Simulation summary

## (110) L10 FeNi surface (space group P4/mmm), 5.2 Å thin film
DFT (PBE) results
D(E) averaged from about 0.2 eV below to about 0.2 eV above E_F: 0.966 states/eV per atom
degree of spin polarisation around E_F: -65.75 %
highest spin magnetic moment among all atomic sites: 2.929 Bohr magnetons

## Fe₆Ni₂As₃P (space group Pm)
DFT (PBEsol) results
D(E) averaged from about 0.4 eV below to about 0.4 eV above E_F: 0.862 states/eV per atom
degree of spin polarisation around E_F: -45.80 %
highest spin magnetic moment among all atomic sites: 1.805 Bohr magnetons
E_mix (ref. Fe₃NiP₂ and Fe₃NiAs₂, both Pmn21): 2.776 meV/atom

## Y₂PBrCl₂ (space group Pmmm)
MACE-MPA-0 (machine-learned potential) results
mean atomic volume: 29 Å³ per atom

## cubic Li₃Bi, neutral v_Li center (next to 4 Bi and 4 Li), 32-site supercell
DFT (PBE) results
remark: doubtful: the moment doesn't fit the electron count, so bands are partly filled on this k-mesh
net spin magnetisation per cell: 0.776 Bohr magnetons
highest spin magnetic moment among all atomic sites: 0.040 Bohr magnetons

## (110) zinc blende InSb surface, 7.0 Å thin film
DFT (PBEsol) results
remark: doubtful: it includes the strain energy of another functional's geometry
surface energy γ: 0.5 J/m^2

## LaB₆ (space group Pm3̄m), neutral v_B center, 28-site supercell
RPBE results
D(E) averaged from about 0.4 eV below to about 0.4 eV above E_F: 0.175 states/eV per atom

## (010) Mn₂CoNiP₂ surface (space group P2₁/m), 6.8 Å thin film
r2SCAN meta-GGA results
D(E) averaged from about 0.2 eV below to about 0.2 eV above E_F: 0.480 states/eV per atom
degree of spin polarisation around E_F: 24.90 %
highest spin magnetic moment among all atomic sites: 3.481 Bohr magnetons

## ordered InSe₀.₅S₀.₅ (space group P3m1), sheet, 3-layer-thick film
DFT-LDA results
calculated bandgap energy: 0.7 eV